First-principles data

Q: What does MACE-MPA-0 (machine-learned potential) give for rhombohedral ordered Hg0.4Zn0.6Se0.8Te0.2 (R3m)?
A: The softest optical mode frequency at q = 0 (negative if unstable) is 18.07 cm⁻¹.

Task: estimate the SOGGA11-X result for InAl2N3 (Imm2).
Answer: calculated smallest direct gap 4.953 eV